Calculated properties

Calculations on Ir₃La₂Si₂ in #63 with PBE yield a mass density of 10.65 g/cm³, a cohesive energy of 6.60 eV atom⁻¹ and a density of states at the Fermi level of 0.73 per eV per atom.